Calculations on chalcopyrite GaCuTe2 with HSE06+D3 yield a calculated direct band gap of 1.58 eV, a bandgap calculated with spin–orbit coupling (SOC) of 1.33 eV, a calculated density of 6.15 g/cm3 and an energy above the lowest-energy combination of other phases of -46 meV atom⁻¹. In the lab, it shows a band gap of 1.2 eV (chalcopyrite, 300 K), a band gap of 1.24 eV (chalcopyrite) and a density of 5.99 g/cm³ (chalcopyrite). Calculations on the (211) surface of Al2Zr3N (space group P4_132, No. 213) with r2SCAN meta-GGA yield an E_vac − E_F of 3.37 eV.